Within vdW-DF-C09, Lu2AlGaB8 (Amm2) (remark: doubtful: it includes the strain energy of another functional's geometry) is found to have an enthalpy of formation of -0.5 eV per atom.
Within MS2, AlInO3 (R32, #155) (remark: doubtful: it includes the strain energy of another functional's geometry) is found to have an enthalpy of formation of -2.3 eV per atom.